Calculated properties

CuCr2O4 in Fd-3m, neutral H interstitial, 28-atom cell by r2SCAN => largest shift of a host atom 0.771 Å
SrMg5In2(010) slab in No. 71, 4.3 Å film by PBEsol (remark: doubtful) => density of states within about 0.2 eV of the Fermi level 0.828 states/eV per atom
TaRu3(0001) slab in No. 166, 8.8 Å film by HSE06 => calculated band gap 0.0 eV
w-BN in P63mc, Cl substituting for N, 6.25% Cl by HSE06 (remark: doubtful: the cells may differ in a second way, such as a distortion that only some of them made, so their differences needn't come from the stated change) => calculated widest gap near the Fermi level 4.219 eV, calculated gap between filled and empty levels 4.219 eV [experimental value: undoped BN (hexagonal, P63/mmc): band gap 5.9 eV]
Ti2Pd2Sn(0001) slab in No. 166, 9.5 Å film by r2SCAN+D3(BJ)-ATM => surface energy 2.1 J/m²
KNa2CrO4 in No. 121 by HSE06 (remark: doubtful) => calculated band gap 2.1 eV
Cs2AuH5 in I4mm, Ba substituting for Cs, 1 in 8 by TASK (remark: doubtful: the moment doesn't fit the electron count, so bands are partly filled on this k-mesh) => net spin moment of the cell 0.825 μB, largest spin moment on one atom 0.073 μB
Cu2AlTeSe2 in No. 8, Cl dopant on a Te site, 1 in 6 by SOGGA (remark: doubtful: it includes the strain energy of another functional's geometry) => substitution energy -0.9 eV
Au2Ag3 in No. 12 by PBEsol => lowest optical phonon at the zone centre (negative if imaginary) 82.98 cm⁻¹
BiNbO4(110) slab in No. 36, 3.8 Å film by HSE06 => surface energy 0.3 J/m²
MAX-phase Nb2GaC(11-20) slab, 7.8 Å film by r2SCAN => density of states within about 0.2 eV of the Fermi level 0.582 states/eV per atom
Ti2NbCN2 in No. 139 by r2SCAN => lattice constant a 3.066 Å, lattice constant c 12.95 Å, density 6.241 g/cm³, mean distance to the nearest neighbour 2.128 Å, shortest distance between two atoms 2.113 Å
Sn5Ge7 in No. 115, Sb dopant on a Ge site (site 4 of 4), 1 in 14 by r2SCAN => substitution energy 0.5 eV
Sc25Cd2N27 in No. 139, middle pair by PBEsol => density of states within about 0.4 eV of the Fermi level 0.177 states/eV per atom, interaction energy of the pair (negative for attraction) 0.105 eV
Hf2VPt in P4/mmm, (110) surface, 6.9 Å film by vdW-DF2 => net magnetic moment 0.5 μB per atom
Ca4Cu in No. 2 by PBEsol => density of states within about 0.4 eV of the Fermi level 0.997 states/eV per atom